Calculated properties

* LiBa3Tc2O9 (P-3m1): r2SCAN net spin moment 0.00 Bohr magnetons per atom
* Ti3Ir2CuGa2Al (Amm2): r2SCAN calculated bandgap energy 0.00 eV